DFT results

1. PH₃/monoclinic HfO₂(1̄11) adsorption system, bare surface, coverage 0.76 per nm², intact: r2SCAN+rVV10 (remark: not checked against measurements) adsorption energy (negative if bound) -0.77 eV
2. bis(1-dimethylamino-2-propoxo)copper adsorbed on α-cristobalite SiO2(101) with 4.9 single silanols per nm², coverage 0.61 per nm², intact: HSE06-D3//r2SCAN+rVV10 (remark: the same calculation in r2SCAN+rVV10 missed its lab check) adsorption energy (negative if bound) -1.97 eV
3. NbCl₅ on the bare p(2×2)-reconstructed Si(100) surface with buckled dimers, coverage 0.85 per nm², intact: rev-vdW-DF2//r2SCAN+rVV10 (remark: the same calculation in r2SCAN+rVV10 missed its lab check; the gap nearly closes, so it's sensitive to the cell and method; at best metastable, as a reacted form is lower in r2SCAN+rVV10) adsorption energy (negative if bound) -1.69 eV
4. CH₃NCCH₂ adsorbed on the Ru(101̄1) surface: rev-vdW-DF2 (remark: this method missed its lab check) adsorption energy E_ads (negative = bound) -3.52 eV, reaction energy to form it from the gases CH₄, NH₃ and H₂ 1.59 eV
5. EtOH adsorbed on amorphous Al2O3 with 7.2 OH per nm², coverage 0.90 per nm², intact: HSE06-D3//r2SCAN+rVV10 (remark: not checked against measurements; one small patch, and a learned potential made the glass; the surface is metastable, as it has a lower form) adsorption energy (negative if bound) -1.08 eV